When the elementary step CF₃CHO* + * → CF₃CO* + H* on Ir(100) is calculated with harmonic transition-state theory on r2SCAN+rVV10//rev-vdW-DF2 (remark: the same calculation in rev-vdW-DF2 missed its lab check on barriers; no saddle was found on the path), the log₁₀(k_−1/s⁻¹), reverse step, per site with θ = 1 for each reacting adsorbate, T = 300 °C is 4.2 and the log10 of the probability of reaction per surface impingement from the gas at 300 °C is 0.0.

We ran harmonic transition-state theory on RPBE//rev-vdW-DF2 on CH₃CH₂I* → C₂H₅* + I* on Rh(111) precovered with 9.9 CO/nm² (1.01 nm² cell) and found that its log₁₀(k_−1/s⁻¹), reverse step, per site with θ = 1 for each reacting adsorbate, T = 300 °C is 6.5.

When SiH₄* → SiH₃* + H* on I-precovered, Si-terminated tetragonal MoSi₂(112) (6.5 I/nm²) (1.24 nm² cell) is calculated with harmonic transition-state theory on rev-vdW-DF2 (remark: this method missed its lab check on clean surfaces' barriers; the surface itself rearranges; the layer rearranges into a lower form than its reference; the layer has a lower arrangement that the search missed), the log₁₀(k_−1/s⁻¹), reverse step, per site with θ = 1 for each reacting adsorbate, T = 300 °C is 5.2.

We ran harmonic transition-state theory on rev-vdW-DF2 on SiH₃CH₃* ⟶ CH₃* + SiH₃* on Co/Si-terminated CoSi(100) with a Cp areal density of 1.9 per nm² (1.56 nm² cell) (remark: this method missed its lab check on clean surfaces' barriers) and found that its log₁₀(k_−1/s⁻¹), reverse step, per site with θ = 1 for each reacting adsorbate, T = 300 °C is 3.2 and its log10 of the reactive sticking probability at 300 °C, assuming no blocking by the layer is -2.6.

We ran harmonic transition-state theory on RPBE//rev-vdW-DF2 on the reaction Co(iPr-dad)2* → Co(CH3CH(CH3)NCHCNCH(CH3)CH3)(iPr-dad)* + H* on Co/Si-terminated CoSi2(110) (iPr-dad: 1,4-diisopropyl-1,4-diazabutadiene) and found that its log₁₀(k_−1/s⁻¹), reverse step, per site with θ = 1 for each reacting adsorbate, T = 300 °C is -1.9 and its log10 of the probability of reaction per surface impingement from the gas at 300 °C is -22.0.

We ran harmonic transition-state theory on r2SCAN+rVV10//rev-vdW-DF2 on the reaction MoCp(CO)2(NO)* + O* → Mo(CO)2(NO)* + cyclo[CH(O)CHCHCHCH]* on Mo(111) (remark: the same calculation in rev-vdW-DF2 missed its lab check on barriers; the path's real top is probably higher; only an estimate, as no saddle converged) and found that its log₁₀(k_−1/s⁻¹), reverse step, per site with θ = 1 for each reacting adsorbate, T = 300 °C is 2.3.

When the dissociation of adsorbed HBr into adsorbed Br and H on Hf/N-terminated HfN(100) is calculated with harmonic transition-state theory on optB88-vdW//rev-vdW-DF2 (remark: the same calculation in rev-vdW-DF2 missed its lab check on barriers; probably too high; no saddle, as the path falls straight to the products; a reactant or product has no intact minimum), the log₁₀(k_−1/s⁻¹), reverse step, per site with θ = 1 for each reacting adsorbate, T = 300 °C is -8.6.

We ran harmonic transition-state theory on optB88-vdW//rev-vdW-DF2 on the reaction of adsorbed Al(C₂H₅)₂ with adsorbed ZrF₄ to adsorbed Al(C₂H₅)₂F and adsorbed ZrF₃ on Al-terminated D0₂₃-ZrAl₃(110) (remark: the same calculation in rev-vdW-DF2 missed its lab check on barriers; a reactant or product has no intact minimum) and found that its log₁₀(k_−1/s⁻¹), reverse step, per site with θ = 1 for each reacting adsorbate, T = 300 °C is 10.6.